Simulation summary

r2SCAN run on TiSi₂ in #139 finished: density = 4.09 g/cm³, cohesive energy = 4.99 eV/atom, states at Fermi level = 0.497 per eV per atom; vs measured: TiSi2 (C54, Fddd): density = 4.126 g/cm³ (X-ray)
PET-MAD, harmonic, on a structure that the potential relaxed and DFT didn't run on YSbSe₄ in #12 finished: lowest optical phonon at Γ (negative if imaginary) by a learned potential = 28 cm⁻¹, highest phonon at Γ without the LO shift by a learned potential = 281 cm⁻¹, lowest phonon among the waves that double the cell (negative if imaginary) by a learned potential = 18 cm⁻¹, most imaginary phonon (negative, or 0 if there is none) by a learned potential = 0 cm⁻¹, top of the phonon spectrum by a learned potential = 284 cm⁻¹, mean phonon frequency by a learned potential = 125 cm⁻¹
r2SCAN run on ThCrSiN in #129 finished: computed band gap = 0.00 eV
r2SCAN run on AlB in #12 finished: density = 2.85 g/cm³, energy above competing phases = 32 meV/atom, cohesive energy = 4.91 eV/atom, states at Fermi level = 0.19 per eV per atom
r2SCAN+DMFT at 600 K, paramagnetic run on MgMnN₂ in #62, double counting: following, bands: r2scan, kelvin: 600 finished: paramagnet's gap by DMFT = 0.0 eV, lasting local moment by DMFT = 2.64 μB, instantaneous local moment by DMFT = 3 μB
r2SCAN+rVV10 run on AlHTe in #19 finished: volume = 20.2 Å³/atom
HSE06 run on AgMg₂(PO₄)₂ in #108 finished: volume = 14.6 Å³/atom
r2SCAN run on Ca₂RhO₅ in #33 (remark: the magnetic order is undecided) finished: net moment = 0.38 μB/atom
r2SCAN run on MgTa2Mn in I4/mmm finished: largest atomic moment = 3.66 μB, magnetisation = 0.00 T, size of the spin polarisation at Fermi level = 0.00 %
r2SCAN+DMFT at 600 K with a fixed double counting run on Mn₃Be in #139, double counting: fixed, bands: r2scan, kelvin: 600 finished: magnetic ions' share of the states at the poorer edge of the gap by DMFT, taken as 0 if there is no gap or a wide band sets it = 0.00 %
r2SCAN run on LuScVFe₃ in #36 finished: net moment = 0.47 μB/atom
r2SCAN run on TaMnSi2 in Pbam finished: largest atomic moment = 2.12 μB, magnetisation = 0.00 T, size of the spin polarisation at Fermi level = 0.00 %, lead of parallel spins over the best other order = -18 meV per magnetic atom